{"compound": "Pt", "method": "LAK", "remark": "doubtful", "density of states within about 0.4 eV of the Fermi level [states/eV per atom]": 1.406}